r²SCAN+rVV10 gives OsAsSe (P21/c) a total magnetic moment per atom of 0.00 μ_B/atom. r²SCAN predicts that hexagonal MoRe4C3 (No. 187) has a K0 of 410 GPa. r²SCAN+rVV10 predicts that triclinic lutetium tritelluride (LuTe3) (No. 2) has a K0 of 27 GPa. HSE06 predicts that orthorhombic Tl2TiO5 (No. 62) has a calculated lowest direct bandgap of 1.88 eV and a calculated energy gap including spin-orbit interaction of 1.88 eV. r²SCAN predicts that monoclinic AgCu4ZnO8 (No. 8) has an E_form of -0.62 eV per atom. r²SCAN+rVV10 predicts that tetragonal HgBeTe2 (No. 84) has a ρ_calc of 5.98 g/cc, an energy relative to the most stable decomposition products of 118 meV atom⁻¹ and a cohesion energy of 2.60 eV per atom. r²SCAN predicts that tetragonal Ba3Sc2Te2O12 (No. 132) has a ρ_calc of 5.88 g/cc and a cohesion energy of 5.40 eV per atom. r²SCAN gives RhPt2As4P2 (Pbca) a total magnetic moment per atom of 0.00 μ_B/atom. r²SCAN+rVV10 gives triclinic Cs3SeS4 (No. 1) an E_form of -0.94 eV per atom. r²SCAN predicts that the (331) face of cubic CoNi6Ge (No. 225) has a specific surface energy of 2.25 J/m^2. r²SCAN+rVV10 predicts that monoclinic GdHg23Cd8PS31 (No. 8) has an E_form of -0.39 eV per atom. r²SCAN predicts that the (01-14) face of trigonal La6GeTe5 (No. 164) (remark: on (01−14), next to Ge and La) has a r2SCAN E_act for surface dissociation of H2 (gas-phase initial state) of 0.22 eV, an energy barrier for H2 dissociation from the molecularly adsorbed state (r²SCAN) of 0.37 eV, a r2SCAN transition-state energy for H2 dissociation of 0.22 eV and a r2SCAN dissociative adsorption energy of H2 (adjacent fragments) of -0.10 eV.